## *CH3C(CH3)OH → *CH3C(CH2)OH + *H over Rh(111)
r²SCAN+rVV10//rev-vdW-DF2 results
remark: the same calculation in rev-vdW-DF2 missed its lab check; the slab's lower magnetic state isn't used
activation barrier from the adsorbed reactant: 0.51 eV

## *BH2F → *BH2 + *F over Mo(110)
RPBE//rev-vdW-DF2 results
activation barrier from the adsorbed reactant: 0.62 eV
energy of the transition state relative to the gas-phase reactant: -0.86 eV

## the reaction BNB* → BN* + B* on Ru(10-15)
optB88-vdW//rev-vdW-DF2 results
remark: the same calculation in rev-vdW-DF2 missed its lab check
activation barrier from the adsorbed reactant: 1.19 eV

## the reaction CH3NHCH* → CH3NHC* + H* on Ir(111)
RPBE//rev-vdW-DF2 results
activation barrier from the adsorbed reactant: 0.80 eV

## the reaction SiClF* → SiF* + Cl* on Si-terminated C54-TiSi2(111)
RPBE//rev-vdW-DF2 results
remark: the saddle has no imaginary mode on a rigid slab; the surface itself rearranges
activation barrier from the adsorbed reactant: 0.75 eV